Computed values

With r²SCAN, we obtain for the H_i defect in hexagonal Ta5N6 (#193) (minimum-energy H site, 1 N in the coordination shell, with N dislodged from host lattice sites) (remark: the real crystal is probably full of vacancies, unlike this ideal one) a smallest ħω of the three localized H modes in a rigid host lattice of 135 meV, an intermediate ħω of the three localized H modes in a rigid host lattice of 137 meV and a highest H vibrational frequency ħω in the rigid-lattice approximation of 405 meV.